Formula & Symmetry & System & Theory & Remark & Result \\
\hline
GeSi3 & P-4m2 & Ta on Si's site, an ordered alloy, on the 2g site with 2 Si + 2 Ge neighbours at a mean 2.38 Å & DFT-r2SCAN & the spin is unsure & no. of unpaired e⁻ (charge +1) 0.0; no. of unpaired e⁻ (charge 0) 1; no. of unpaired e⁻ (charge -1) 2; local magnetic moment on the Ta atom in charge state 0, within its PAW sphere 0.56 μ_B; local magnetic moment on the Ta atom in charge state -1, within its PAW sphere 1.00 μ_B \\
baddeleyite-type HfO$_{2}$ & - & argon in an interstitial position & DFT-r2SCAN & the spin is unsure; a lower state may be missing & no. of unpaired e⁻ (charge +2) 0.0; no. of unpaired e⁻ (charge 0) 0.0; no. of unpaired e⁻ (charge -1) 1; local magnetic moment on the Ar atom in charge state -1, within its PAW sphere -0.01 μ_B \\